Calculated properties

When Cu2YMg (space group P4/mmm) is calculated with PET-OMat-S (machine-learned potential), the bulk modulus is 61 GPa.

When Al2Ga5As4Sb3 (space group R3m) is calculated with PBEsol, the volume is 25.3 Å³/atom.